[r2SCAN meta-GGA] Yb2Pt [Pnma]: EFG V_zz (Pt) = -11.2 ×10²¹ V/m², Pt-site field-gradient asymmetry parameter = 0.18
[r²SCAN shifted to the HSE06 gap] CrGeOS [P1]: long-wavelength limit of the optical refractive index n_∞ = 2.84, high-frequency relative permittivity = 8.13, index of refraction at 589 nm = 2.64, long-wavelength Δn = 0.675, Δn(589 nm) = 0.592, energy at which direct absorption first reaches 1 per micrometre = 1.74 eV
[r2SCAN meta-GGA] ScCo4Al8 [I4/mmm]: number of electrons in occupied 3d states per Sc atom = 2.0, occupied Sc 3d band centre relative to E_F = -2.07 eV, number of electrons in occupied 3d states per Co atom = 8.0, occupied Co 3d band centre relative to E_F = -2.00 eV, number of electrons in occupied 3p states per Al atom = 2.3, occupied Al 3p band centre relative to E_F = -4.01 eV
[r2SCAN meta-GGA] Sr5MnFe4O10 [Fmmm]: energy span of the magnon dispersion = 82 meV
[r²SCAN+SOC] Ba2Sn [Pnma] (remark: The undoped crystal's own electrons and holes change the coefficient by 10 μV/K or more up to 10¹⁹ per cm³ at 600 K and up to 10²⁰ at 900 K, and the second set's often at heavier doping and lower temperature too. Those values, of which some even have their sign reversed, hang on the gap, and on giving electrons and holes the same relaxation time. r2SCAN usually makes a gap too narrow. HSE06 gives these bands a gap of 0.38 eV): thermopower S (undoped, b direction, 600 K) = 5 μV K⁻¹
[r²SCAN with HSE06 band edges] Ba2Si5N8 [Pmn21], K on Ba's site, site 2a at 0 0.14 0.37, in the growth that favours it most (remark: further charges may be stable): defect formation energy at mid-gap = 0.14 eV
[r2SCAN meta-GGA] Y5Cu2Zn [I4/mcm]: EFG V_zz (Cu) = -3.33 ×10²¹ V/m², Cu-site field-gradient asymmetry parameter = 0.88, absolute value of the nuclear quadrupole coupling constant of copper = 17.7 MHz, frequency of the uppermost Cu NQR line = 9.94 MHz, EFG V_zz (Zn) = 0.91 ×10²¹ V/m², Zn-site field-gradient asymmetry parameter = 0.00
[r²SCAN+SOC] HfTaFe [I4mm]: orbital moment per Hf atom (M ∥ c) = -0.021 μ_B, Hf orbital moment for magnetization along [110] = -0.024 μ_B, Ta orbital moment for magnetization along [110] = -0.024 μ_B
[r²SCAN with HSE06 band edges] tetragonal SrTiO3 [I4/mcm], Ti on the Sr site (TiSr), in the growth limit that most favours this defect (remark: further charges may be stable; By its imaginary polar vibration the perfect crystal would distort at 0 K, and these numbers are for the undistorted form): defect formation energy at mid-gap = -1.28 eV
[r2SCAN meta-GGA] Ba2IrPd3Sn4 [P-4m2], Ir-193 Moessbauer spectrometry: Ir quadrupole splitting = 0.06 mm/s
[r²SCAN+SOC] BaTi2O5 [Pnma], electrons as charge carriers: peak thermoelectric power factor per relaxation time at 600 K = 17 ×10¹⁰ W/(m K² s)
[r2SCAN meta-GGA] Li2V2SeS3 [P3m1]: shortest V–S bond length = 2.41 Å, shortest V–Se bond length = 2.52 Å, shortest Li–S bond length = 2.54 Å
[r²SCAN+SOC] Bi3AsS6 [P2_1/m] (remark: The undoped crystal's own electrons and holes change the coefficient by 10 μV/K or more up to 10¹⁸ per cm³ at 600 K and up to 10²⁰ at 900 K, and the second set's often at heavier doping and lower temperature too. Those values, of which some even have their sign reversed, hang on the gap, and on giving electrons and holes the same relaxation time. r2SCAN usually makes a gap too narrow. HSE06 gives these bands a gap of 0.95 eV): undoped electrical conductivity over relaxation time along the best-conducting direction at 300 K = 7.5e-05 ×10¹⁸ per Ω m s, undoped σ/τ along the second-best conducting axis at 300 K = 1.4e-05 ×10¹⁸ per Ω m s
[r²SCAN+rVV10] Hg3HfSe2Cl6 [P-3m1]: EFG V_zz (Hg) = -55.6 ×10²¹ V/m², Hg-site field-gradient asymmetry parameter = 0.08, absolute value of the nuclear quadrupole coupling constant of mercury = 521 MHz, frequency of the uppermost Hg NQR line = 261 MHz, EFG V_zz (Hf) = 2.17 ×10²¹ V/m²
[r²SCAN+SOC] ScMn6P4 [P-6m2]: magnetic anisotropy constant K = 0.35 MJ/m³, magnetic anisotropy energy (MAE) = 0.052 meV per magnetic atom
[r²SCAN+rVV10 with HSE06 band edges] 2H-MoS2, Cr interstitial (Cr_i), in the growth limit that most favours this defect (remark: further charges may be stable): defect formation energy at mid-gap = 1.44 eV
[r²SCAN+rVV10] AuIn5Se8 [P-42m]: EFG V_zz (Au) = 0.55 ×10²¹ V/m², Au-site field-gradient asymmetry parameter = 0.00, absolute value of the nuclear quadrupole coupling constant of gold = 7.29 MHz, frequency of the uppermost Au NQR line = 3.65 MHz
[r²SCAN+rVV10 with HSE06 band edges] Te3SeO8 [P-1], S dopant on an O site (SO), 2i site at (0.32, 0.36, 0.07), under the growth conditions most favorable for the defect (remark: further charges may be stable): formation energy in the +3 charge state with the Fermi level at the valence band maximum = -0.19 eV
[r2SCAN meta-GGA] CaIr4Si2 [P4_2/mnm]: EFG V_zz (Ir) = -15.9 ×10²¹ V/m², Ir-site field-gradient asymmetry parameter = 0.13
[r²SCAN+SOC] Bi3ScSe6 [P2_1/m], electrons as charge carriers (remark: The undoped crystal's own electrons and holes change the coefficient by 10 μV/K or more up to 10¹⁹ per cm³ at 600 K and up to 10¹⁹ at 900 K, and the second set's often at heavier doping and lower temperature too. Those values hang on the gap, and on giving electrons and holes the same relaxation time. r2SCAN usually makes a gap too narrow. HSE06 gives these bands a gap of 0.56 eV): Seebeck coefficient S at T = 300 K and doping concentration 1e+21 cm⁻³ = -2 μV K⁻¹
[r²SCAN+rVV10] BaAg2GeTe3Se [P1]: Se rms displacement from equilibrium along a, ⟨u_a²⟩^(1/2), at 298 K = 0.141 Å, root mean square displacement (RMSD) of Se along the crystallographic b axis at 298 K = 0.115 Å, r.m.s. amplitude of thermal vibration of Se along the c-axis at T = 298 K = 0.153 Å
[r²SCAN shifted to the HSE06 gap] Sr6Fe(CN2)2N3 [P2_12_12]: energy at which direct absorption first reaches 10 per micrometre = 2.12 eV
[r2SCAN meta-GGA] Rh14IrCu [Amm2]: EFG V_zz (Ir) = -1.77 ×10²¹ V/m², Ir-site field-gradient asymmetry parameter = 0.37, absolute value of the nuclear quadrupole coupling constant of iridium = 34.9 MHz, frequency of the uppermost Ir NQR line = 17.8 MHz
[r2SCAN meta-GGA] K2Mg(CO3)2 [R-3m], evaluated at temperature T = 300 K: κ_L along a = 4.0 W/m·K, lattice thermal conductivity κ_l in the b direction = 4.0 W/m·K, phonon thermal conductivity parallel to c = 2.5 W/m·K
[r²SCAN with HSE06 band edges] NdBi2O4Br [P4/mmm], Mn dopant on a Nd site (MnNd) (remark: further charges may be stable; 4f levels left out): (3+/0) level relative to the valence band maximum = 0.66 eV, (3+/0) level's depth below the conduction band minimum = 1.48 eV
[r2SCAN meta-GGA] BiP3O9 [P2_1/c], evaluated at temperature T = 600 K: heat-capacity-weighted anharmonic phonon linewidth as a percentage of frequency = 4.4
[r2SCAN meta-GGA] AgScP2O7 [P2_1/c], evaluated at temperature T = 300 K: heat-capacity-weighted anharmonic phonon linewidth as a percentage of frequency = 7.6
[r²SCAN+SOC] Li3MnO4 [Pmn21]: m_L(Mn) with spins along the a direction = -0.021 μ_B, orbital moment μ_L of Mn for b-axis magnetisation = -0.021 μ_B
[r²SCAN+U+rVV10 shifted to the HSE06 gap] CrH2Br6 [C2/c]: refractive index n along [010] at λ = 589 nm = 2.09, refractive index (589 nm, 28° from c) = 2.17, refractive index at 589 nm in a direction 16° from the a axis = 2.57
[r2SCAN meta-GGA] Ba2MgAu6Si [R-3m]: EFG V_zz (Au) = -20.8 ×10²¹ V/m², Au-site field-gradient asymmetry parameter = 0.40, absolute value of the nuclear quadrupole coupling constant of gold = 275 MHz, frequency of the uppermost Au NQR line = 141 MHz
[r²SCAN+rVV10] Sm6IrBr10 [P-1]: atomic volume = 32.4 Å3/atom
[r2SCAN meta-GGA] Tl2IrF6 [P-3m1]: EFG V_zz (Ir) = 43.6 ×10²¹ V/m², Ir-site field-gradient asymmetry parameter = 0.00, absolute value of the nuclear quadrupole coupling constant of iridium = 860 MHz, frequency of the uppermost Ir NQR line = 430 MHz